Calculated properties

| compound | symmetry | theory | result |
|---|---|---|---|
| PSU | P4/nmm | DFT-r2SCAN | resistivity–mean free path product along the worst axis 336 ×10⁻¹⁶ Ω m²; degree of spin polarization of the current -79 % |
| Pd<sub>4</sub>TaV | C2/m | DFT-r2SCAN | resistivity–mean free path product along the worst axis 27.8 ×10⁻¹⁶ Ω m² |